First-principles data

[DFT-LDA] Ge₂BiGaTe₅ in R3m, #160 (remark: doubtful: it includes the strain energy of another functional's geometry): formation energy from the elements = -0.11 eV atom⁻¹
[DFT (PBEsol)] V₅InC₂ in Immm, #71: formation energy from the elements = -0.32 eV atom⁻¹
[r2SCAN+D3(BJ)] ordered Sn₀.₅Ge₀.₅O₂ in I4₁md, #109: formation energy from the elements = -1.85 eV atom⁻¹
[vdW-DF-cx] CaPtCuGa2 in I-4m2 (remark: doubtful: it includes the strain energy of another functional's geometry): formation energy from the elements = -0.54 eV atom⁻¹